First-principles data

| compound | system | theory | remark | activation barrier (from the adsorbed state) [eV] |
|---|---|---|---|---|
| methylated amorphous SiO2 (a model of SiOCH), with 2.8 Si-CH3 and 1.4 OH per nm² | reaction Ru(acac)2(CO)2 → Ru(acac)2(CO)* + CO (Ru(acac)2(CO)2 = bis(acetylacetonato)dicarbonylruthenium) at a full inhibitor layer of acetic acid (bound by AcOH + OH* → C2H3O2* + H2O; 0.7 per nm²), 1.45 nm² cell | HSE06-D3(BJ)//r²SCAN+rVV10 | not checked against measurements; crowded by its periodic images; one patch of a glass that a learned potential made; the slab may have a lower form | 2.00 |